crystal & symmetry & case & theory & remark & result \\
\hline
Pt4NiCd & P4/mmm & - & MS-B86bl & - & density of states within about 0.2 eV of the Fermi level 0.621 states/eV per atom; largest spin moment on one atom 1.006 μB \\
Mn2FePb3 & Cmmm & on the lattice of Mn2FeSn3 & LDA & - & density of states within about 0.2 eV of the Fermi level 0.552 states/eV per atom; spin polarisation near the Fermi level -32.64 %; largest spin moment on one atom 2.121 μB; magnetocrystalline anisotropy (positive for an easy axis) 0.505 meV/atom; magnetocrystalline anisotropy per volume (positive for an easy axis) 4.763 MJ/m³; orbital moment of the most magnetic element 0.073 μB \\
TiSn$_{3}$Se$_{8}$ & - & 2D slab, fixed ZrSn$_{3}$Se$_{8}$ cell & LDA & - & density of states within about 0.2 eV of the Fermi level 0.182 states/eV per atom \\
ordered Hf$_{0.2}$Zr$_{0.8}$Zn & P4/mmm, #123 & +1.6% [100] uniaxial strain & HSE06 & - & density of states within about 0.2 eV of the Fermi level 0.196 states/eV per atom; energy relative to the unstrained cell 0.979 meV/atom; uniaxial stress, positive in tension 1.111 GPa \\
Ru$_{4}$CoNi$_{3}$ & Imm2, #44 & at 5 gigapascals & r2SCAN & - & density of states within about 0.2 eV of the Fermi level 1.016 states/eV per atom; spin polarisation near the Fermi level 7.25 %; largest spin moment on one atom 1.728 μB \\
MoAu$_{5}$ & P$\bar{6}$2m, #189 & +2% biaxial strain parallel to (0001) & vdW-DF-cx & - & density of states within about 0.2 eV of the Fermi level 0.624 states/eV per atom; spin polarisation near the Fermi level 14.45 %; largest spin moment on one atom 0.692 μB \\
Pt$_{3}$CuSi$_{6}$ & R$\bar{3}$m, #166 & - & BEEF-vdW & - & density of states within about 0.2 eV of the Fermi level 0.228 states/eV per atom \\
NiPd$_{2}$Sn$_{4}$ & Cm, #8 & -4.5% biaxial strain parallel to (010) & HSE06 & - & density of states within about 0.2 eV of the Fermi level 0.335 states/eV per atom \\
PtCuAl$_{2}$ & Cmme, #67 & - & HSEsol+SOC & - & density of states within about 0.2 eV of the Fermi level 0.177 states/eV per atom \\
Ni$_{2}$Cu & P$\bar{3}$m1, #164 & - & PBEsol & - & density of states within about 0.2 eV of the Fermi level 1.348 states/eV per atom; mean Fermi velocity 2.474 10⁵ m/s; spin polarisation near the Fermi level -67.90 %; largest spin moment on one atom 0.447 μB; magnetocrystalline anisotropy (positive for an easy axis) -0.069 meV/atom; magnetocrystalline anisotropy per volume (positive for an easy axis) -1.034 MJ/m³ \\
SbInPAs & R3m, #160 & at 2 gigapascals & rev-vdW-DF2 & - & density of states within about 0.2 eV of the Fermi level 0.229 states/eV per atom; mean Fermi velocity 5.185 10⁵ m/s \\
MoPd$_{2}$ & Immm, #71 & - & r2SCAN & - & density of states within about 0.2 eV of the Fermi level 0.650 states/eV per atom; mean Fermi velocity 4.823 10⁵ m/s \\
VRe & Imma, #74 & fixed VCr cell & PBEsol & - & density of states within about 0.2 eV of the Fermi level 0.499 states/eV per atom; mean Fermi velocity 6.617 10⁵ m/s; shear modulus (Hill average) 214.3 GPa; Young's modulus (Hill average) 563.5 GPa; Poisson's ratio (Hill average) 0.315; longitudinal speed of sound in a polycrystal 6.932 km/s \\
Mn$_{5}$Ga$_{2}$C$_{3}$ & R$\bar{3}$m, #166 & - & PBEsol & - & density of states within about 0.2 eV of the Fermi level 0.618 states/eV per atom; spin polarisation near the Fermi level -20.79 %; largest spin moment on one atom 2.016 μB \\
LaFeCuAl$_{5}$ & Imm2, #44 & - & BLYP & - & density of states within about 0.2 eV of the Fermi level 0.500 states/eV per atom \\
Sc4GaC2Bi & P-6m2 & - & HSE06 & - & density of states within about 0.2 eV of the Fermi level 0.226 states/eV per atom; shear modulus (Hill average) 64.88 GPa; Young's modulus (Hill average) 159.5 GPa; elastic constant C11 205.6 GPa; elastic constant C12 67.26 GPa; elastic constant C13 37.41 GPa \\
Cd$_{5}$S$_{3}$SeTe & R3m, #160 & at 8 gigapascals & SOGGA11 & - & density of states within about 0.2 eV of the Fermi level 0.097 states/eV per atom \\
Mg$_{2}$Al & C2/c, #15 & - & PBEsol & - & density of states within about 0.2 eV of the Fermi level 0.440 states/eV per atom \\
SbGaSe$_{2}$Te & R3m, #160 & at 8 gigapascals & rev-vdW-DF2 & doubtful: the average over energy may be far from the value at the Fermi level itself, and can even change the other way & density of states within about 0.2 eV of the Fermi level 0.305 states/eV per atom \\
YCuSi & P63/mmc & - & LDA & - & density of states within about 0.2 eV of the Fermi level 0.432 states/eV per atom \\
Fe$_{2}$AgGa$_{3}$ & P4/mmm, #123 & - & HSE06 & doubtful: it relaxed to a cell whose proportions differ from the given one's by over 8% & density of states within about 0.2 eV of the Fermi level 0.245 states/eV per atom; spin polarisation near the Fermi level -6.16 %; largest spin moment on one atom 2.742 μB \\
Pb3Zn2Te5 & R-3m & - & PBEsol & - & density of states within about 0.2 eV of the Fermi level 0.121 states/eV per atom \\
CrP & Cmcm & - & LDA (VWN) & - & density of states within about 0.2 eV of the Fermi level 0.960 states/eV per atom; mean Fermi velocity 2.419 10⁵ m/s \\
Ir$_{2}$Co$_{3}$PtAl$_{2}$ & Pmmm, #47 & +0.5% biaxial strain parallel to (001) & HSE06 & - & density of states within about 0.2 eV of the Fermi level 0.253 states/eV per atom; spin polarisation near the Fermi level -26.80 %; largest spin moment on one atom 2.147 μB \\